Simulation summary

C absorbed interstitially just under the (100) surface of Ir, 1.7 × 10¹⁴ C atoms/cm², most stable position down to a depth of 2.15 Å
functional: RPBE on rescaled rev-vdW-DF2 geometries
remark: the same calculation in rev-vdW-DF2 missed its lab check on pure metals; the real surface reconstructs, unlike this one
E_abs(C) relative to gas-phase CH4 minus 2 H2 (negative = energetically favorable): 3.71 eV
E_rel with respect to C_ads: 2.47 eV

ring-opening reaction of cyclo[CCCH2CH2CH(O)CH]* to adsorbed CCH2CH2CH(O)CHC over W(110)
functional: rev-vdW-DF2
C–C separation in the transition state of the bond undergoing scission: 1.94 angstrom
imaginary frequency of the transition state (magnitude, rigid slab): 356 1/cm
Q_ads^TS (Bader, net): -2.25 e
zero-point energy contribution to the forward activation barrier: -0.07 eV

gas-phase reaction e + SnCl3(O2CH) → O2CH⁺ + SnCl3⁻ + e (ion-pair formation, rearranged cation)
functional: B2GP-PLYP-D3(BJ)//ωB97X-D3(BJ)
remark: not checked against measurements
thermodynamic threshold energy at 0 K: 6.96 eV

c-Si, Ag_Si–H_i, charge -1, Cs symmetry, local vibrational mode: the 2nd highest of 2
functional: HSE06 at r2SCAN's lattice
ω_harm (64-site cell, 1 k-point): 1166 1/cm

reaction Co(Me-amd)2(g) + Al(N(CH3)2)3(g) → CoAl(s) + 3 CH3NCH2(g) + 2 CH3CN(g) + C2H4(g) + 2 HCN(g) + 9/2 H2(g), Me-amd: N,N'-dimethylacetamidinate
functional: optB88-vdW//rev-vdW-DF2
remark: this method missed its lab check, putting depositions too far uphill
reaction energy (electronic): 8.03 eV
reaction free energy ΔG(T = 200 °C, pi = 1 bar for each gas): -0.58 eV
reaction free energy ΔG(T = 300 °C, pi = 1 bar for each gas): -2.06 eV
reaction free energy ΔG(T = 400 °C, pi = 1 bar for each gas): -3.54 eV

gas-phase reaction e + SiFCl2Br → SiCl2Br + F⁺ + 2e
functional: PBE0-D3(BJ)//ωB97X-D3(BJ)
remark: not checked against measurements
thermodynamic threshold energy at 0 K: 23.68 eV

*CH3C → *CH3 + *C on C49-TiSi2(021) (Si-terminated, cell axes a < c < b)
functional: rev-vdW-DF2
remark: not checked against measurements
reaction energy at infinite separation of the adsorbed species: -0.40 eV

Si substituting for Cu at the metastable form of the coincidence interface of Al-terminated θ-CuAl2(001) with Ta-terminated WC-type TaN(0001), lowest-energy site, one solute atom per 1.08 nm², 3:15 surface unit cell match, twist angle 15°, TaN strain 0.1% and -3.7%
functional: r2SCAN meta-GGA
remark: an idealized interface, with no sites tried inside the TaN; the clean interface may be only metastable
solute-to-nearest-Cu distance for the Si solute: 2.27 angstrom
solute-to-nearest-Ta distance for the Si solute: 2.62 angstrom
solute-to-nearest-Al distance for the Si solute: 2.66 angstrom
Voronoi cell volume of the Si solute: 15.4 Å³

tetragonal (P42/nmc) ZrO2 with Y on 6.25% of the cation sites and Ta on 6.25% of the cation sites, clamped to the polar phase's (001) plane at 0% biaxial strain, in its own lowest orientation, one quasi-random Zr28Y2Ta2O64 cell
functional: DFT-LDA
remark: the same calculation in r2SCAN+rVV10 missed its lab check
relative energy (polar Pca2_1 film = 0): 15.3 meV per formula unit

CrB4 (chromium boride) [Pnnm, orthorhombic], r2SCAN cell and atomic positions, with b > a > c
functional: DFT (PBEsol)
G/A (ballistic) across (001): 0.108 ×10¹⁵ S/m²
G/A (ballistic) across (100): 0.235 ×10¹⁵ S/m²
G/A (ballistic) across (010): 0.185 ×10¹⁵ S/m²
G/A (ballistic) across (110): 0.214 ×10¹⁵ S/m²
G/A (ballistic) across (101): 0.154 ×10¹⁵ S/m²
G/A (ballistic) across (011): 0.132 ×10¹⁵ S/m²

methylated a-SiO2 (SiOCH model) with 2.8 Si-CH3 and 1.4 OH per nm², reaction [C4H12NSi]* + Ru(chd)(CO)3 → [C4H12NSi]Ru(chd)(CO)2* + CO (Ru(chd)(CO)3 = tricarbonyl(1,3-cyclohexadiene)ruthenium) at a full inhibitor layer of bis(dimethylamino)dimethylsilane (bound by SiMe2(NMe2)2 + H* → SiC4H12N* + C2H7N; 0.7 per nm²), 1.45 nm² slab cell, gas phase at 10 Pa
functional: transition-state theory on r2SCAN+rVV10
remark: not checked against measurements; an unconfirmed saddle; one patch of a glass that a learned potential made; the slab may have a lower form; with estimated vibrations
common logarithm of the net per-site reaction rate in s⁻¹ at 150 °C, competition from other reactions ignored: -17.4
common logarithm of the net per-site reaction rate in s⁻¹ at 250 °C, competition from other reactions ignored: -14.4
common logarithm of the net per-site reaction rate in s⁻¹ at 350 °C, competition from other reactions ignored: -12.3

the reaction Al(Me-amd)(CH3)2* → Al(Me-amd)(CH3)* + CH3* on Al/Ir-terminated IrAl(110), Me-amd: N,N'-dimethylacetamidinate
functional: rev-vdW-DF2
remark: this method missed its lab check; the barrier may be too low, as DFT didn't follow the whole path
forward activation barrier from the adsorbed reactant: 0.39 eV
ETS relative to the gas-phase reactant: -1.59 eV

the reaction Al(CH3CH(CH2)CH3)2I* → Al(CH3CH(CH2)CH3)2* + I* on Al-terminated Al3Ti(110)
functional: RPBE//rev-vdW-DF2
remark: no saddle, as the path falls straight to the products; further bonds break past the saddle
energy of the highest point on the proposed path relative to the adsorbed reactant: 0.00 eV
apparent barrier along the proposed path, referenced to the gas-phase reactant: -0.03 eV

non-crystalline InGaZnO4, O atom (bonded to 1 In, 1 Ga and 2 Zn; 3.15 Å from the defect) at an O vacancy holding two H (charge +2; as one H on metal and a hydroxyl; the missing O was bonded to 1 Ga and 3 Zn; nearest metals Zn at 1.8 Å, Zn at 1.9 Å, Zn at 2.7 Å, Ga at 3.1 Å and In at 3.4 Å)
functional: LAK on r2SCAN geometries
remark: such values missed their lab check; a learned potential made the glass; the sign means little, as η is near 1
nuclear quadrupole coupling constant C_Q of ¹⁷O: 1.87 MHz

[Au(CH2N5)(H2O)] in aqueous solution, linear, singlet, ligand bound by 1 ring N; ligand, in any protonation state: 5-aminotetrazolate
functional: ωB97M-V/SMD//B3LYP-D4 with 12 explicit outer waters
total intrinsic atomic orbital (IAO) charge on the outer waters: -0.07 e

unsupported 5-cation-layer HfO2 (-111) slab cleaved from the monoclinic P21/c phase, each surface carrying 4 added HF per 44 Å²
functional: r2SCAN on r2SCAN+rVV10 geometries
remark: not checked against measurements; sensitive to the arrangement of H
absolute electrostatic potential energy difference between the vacuum regions on either side of the slab: 0.00 eV